Compound & Case & Method & Remark & Result \\
\hline
Te(SiMe3)2 adsorbed on α-cristobalite SiO2(101) with 4.9 single silanols per nm² & adsorbed without dissociation, 0.61/nm² & RPBE-D3//r²SCAN+rVV10 & the same calculation in r2SCAN+rVV10 missed its lab check & adsorption energy (negative if bound) -0.83 eV \\
adsorbed SiH3Cl on β-Si3N4(0001) with surface densities of 6.0 nm⁻² NH2 and 6.0 nm⁻² NH & adsorbed without dissociation, 0.67/nm² & r²SCAN+rVV10 & not checked against measurements & adsorption energy (negative if bound) -0.47 eV \\
AlEt2Cl adsorbed on hydroxylated α-Al2O3(0001), with 15.3 bridging OH per nm² & adsorbed without dissociation, 0.73/nm² & rev-vdW-DF2//r²SCAN+rVV10 & not checked against measurements; counts from the monomer, though the vapour can be largely dimers & adsorption energy (negative if bound) -1.81 eV \\
AlH2I/Mo(110) & - & rev-vdW-DF2 & this method missed its lab check; a bond is so stretched that an adsorbate may be little more than its pieces & adsorption energy E_ads (negative = bound) -3.75 eV; energy of formation from Al(s), HI(g) and H2(g) -3.80 eV \\